## ZrP2O6F2 [P-3m1]
r2SCAN+rVV10 results
ρ_calc: 3.24 g/cm3
formation energy with respect to competing phases: -30 meV atom⁻¹
cohesive energy: 5.89 eV atom⁻¹

## MgP₄ [P2₁/c]
r2SCAN+rVV10 results
ρ_calc: 2.52 g/cm3
formation energy with respect to competing phases: -111 meV atom⁻¹
cohesive energy: 3.60 eV atom⁻¹
experimental value: density 2.56 g/cm³ (CdP4 type, powder, directly measured density)